Calculated properties

Crystal  Space group  Case  Method  Remark  Result
free-standing (001) slab of antipolar orthorhombic (Pbca) Hf0.5Zr0.5O2 with 6 cation layers  -  indexed on a 10.0 × 5.2 × 5.1 Å cell, Hf and Zr in alternate planes, at +3% biaxial strain, bare  r2SCAN+rVV10  not checked against measurements; it may have no barrier to the lower form; only metastable  in-plane surface stress τ in the direction of the 5.39 Å cell vector (positive in tension) -3.86 N/m; surface stress perpendicular to the 5.39 Å cell edge (tensile positive) -5.40 N/m; magnitude of the surface shear stress along the 5.39 Å cell edge 0.51 N/m
extra Y atom in amorphous SiO2 with one OH group per six Si  -  charge 0, mean over cells' lowest sites  r2SCAN+rVV10 on r2SCAN geometries  not checked against measurements; the glass is a bond-switching model  solution energy referenced to bulk Y -1.69 eV; solution energy relative to an isolated Y atom -6.03 eV
amorphous In-Zn-O with In:Zn = 1:3  -  O atom (bonded to 1 In and 3 Zn; to 3 Zn without the defect; 2.45 Å from the defect) at interstitial H (charge -1; as H on metal; nearest metals Zn at 1.6 Å, Zn at 1.7 Å, Zn at 2.8 Å, Zn at 3.1 Å and Zn at 3.2 Å)  LAK on r2SCAN geometries  such values missed their lab check; a learned potential made the glass; usually not the lowest form at this charge; includes a lasting rearrangement of the glass  ¹⁷O quadrupolar coupling constant C_Q 2.31 MHz
monoclinic HfO2  P2_1/c  substitutional Lu impurity at the Hf site adjacent to a substitutional Ti impurity at the Hf site, charge 0, spin 1/2, about C1 symmetry, nucleus: Ti with 7 O at 1.82 to 2.24 Å, part of the defect, 2.08 Å from the atom with the most spin  DD-PBE0 on HSE06 geometries  transition-metal guests' couplings missed their lab check; the orbital term is left out, and may be large  axial component of the ⁴⁷Ti hyperfine tensor, (A∥ − a_iso)/2 -0.26 MHz
the reaction Ru(CH2CHCHCH2)(PhEt)* → Ru(cyclo[C(CH2CH2)CHCHCHCHCH])(CH2CHCHCH2)* + H* on Ru(10-15) precovered with 5.9 NH per nm²  -  1.69 nm² cell, PhEt: ethylbenzene  r2SCAN+rVV10//rev-vdW-DF2  the same calculation in rev-vdW-DF2 missed its lab check on clean surfaces' barriers; the barrier may be far too high, as the path may not begin at the reactant's lowest pose; the layer rearranges into a higher form than its reference, and a lower one may exist; the search may have missed a lower arrangement of the layer  Ea,app (from the gas-phase reactant) -2.33 eV
a-In–Ga–Zn–O with cation ratio In:Ga:Zn = 1:3:6  -  O atom (bonded to 1 Ga and 2 Zn; 3.93 Å from the defect) at an O vacancy with one H 2.9 Å away (charge -1; as H on metal; the missing O was bonded to 1 Ga and 2 Zn; the metals nearest to the vacant site are Ga at 1.5 Å, Zn at 1.7 Å, Zn at 1.8 Å, Zn at 2.7 Å and Ga at 3.3 Å)  r2SCAN meta-GGA  not checked against measurements; a learned potential made the glass; metals trap two of the electrons, and in HSE06 such forms are almost never as stable as charge +1; without the cell's charged background, about 0.2 eV higher per unit of positive charge; with the core hole its sign may differ  initial-state O 1s core-level shift (CLS) from the mean O binding energy in the defect-free film 0.17 eV; change in the atom's initial-state O 1s binding energy on introducing the defect -0.16 eV
a-In–Ga–Zn–O with cation ratio In:Ga:Zn = 4:2:3  -  O atom (of a hydroxyl; neighbours In at 2.15 Å (which has 5 O), In at 2.34 Å (6 O), In at 2.52 Å (5 O); H at 0.978 Å; 0.98 Å from the defect) at interstitial H (charge +1; as a hydroxyl; nearest metals In at 2.6 Å, In at 2.7 Å, In at 2.8 Å, In at 2.9 Å and Ga at 3.1 Å)  LAK on r2SCAN geometries  such values missed their lab check; a learned potential made the glass; the sign means little, as η is near 1  ¹⁷O quadrupolar coupling constant C_Q -6.12 MHz; EFG tensor asymmetry 0.82
OH/H-terminated Si0.5Ge0.5(100) (OH on Si and H on Ge of each dimer, alternating sides along the row)  -  surface Si atom (bonded to 2 Si and Ge, and to F of the adsorbate; 3.0 Å below the adsorbate-free surface's top heavy atom) beside reacted SF6 (split into F4S (with no bond to the surface) and 2 × F (on Si)), coverage 0.82 per nm²  r2SCAN+rVV10  one random arrangement of the alloy; other products may be lower  minimum bond distance r_min(Si–Si) 2.34 Å; longest Si–Si bond 2.36 Å; d(Si–Ge) 2.38 Å; surface–adsorbate Si–F bond length 1.65 Å
aqueous Cd-Se scission with HCl as the etching species (Cd(OH)(H2O)2-SeH cluster for CdSe)  -  3 further explicit waters, etchant at 1 mol/L, its parts already together, a path on which the metal first binds the new group  ωB97M-V/SMD//B3LYP-D4  this method missed its lab check; the change with temperature is unreliable; the metal has fewer neighbors than in many solids, so may react far more easily than its film; the metal may hold too few waters; ωB97M-V's barriers on metals are below measured ones  Δ‡G at 80 °C (greatest increase from the reactants or any preceding local minimum) 47.3 kJ mol⁻¹; log10 of the reaction rate per bond in 1/s from the Eyring equation at 80 °C with the preassociated etchant complex at 1 M 5.9
uncovered (10-10) surface of hexagonal wurtzite-type ZnO  -  ordered monolayer of the carboxylic acid C19H38O2 (R-COOH → RCOO* + H*, R = octadecyl, H* on a surface anion), 4.47 molecules per nm², 3 per cell  rev-vdW-DF2  -  number of tail bonds in the gauche conformation 0 per cell; ⟨N_bonds⟩ (molecule–surface) 1.33 per molecule; avg. bond length, adsorbate O to substrate Zn 1.96 Å
amorphous InGaZnO4 quenched at 3 K/ps  -  Zn atom (bonded to 4 O; 3.70 Å from the defect) at an O vacancy (charge +2; the missing O was bonded to 1 Ga and 2 Zn; nearest metals Zn at 2.2 Å, Ga at 2.7 Å, Zn at 2.8 Å, Zn at 3.0 Å and Ga at 3.5 Å)  HSE06 on r2SCAN geometries  such values missed their lab check; a learned potential made the glass; includes a lasting rearrangement of the glass  ⁶⁷Zn quadrupolar coupling constant C_Q 30.3 MHz
a-In–Ga–Zn–O with cation ratio In:Ga:Zn = 4:1:1  -  Zn atom (bonded to 4 O; 3.86 Å from the defect) at interstitial H (charge -1; as H on metal; nearest metals Ga at 1.6 Å, Zn at 1.8 Å, In at 2.5 Å, Zn at 2.7 Å and Ga at 3.1 Å)  HSE06 on r2SCAN geometries  such values missed their lab check; a learned potential made the glass; usually not the lowest form at this charge; includes a lasting rearrangement of the glass; the sign means little, as η is near 1  ⁶⁷Zn quadrupolar coupling constant C_Q -25.7 MHz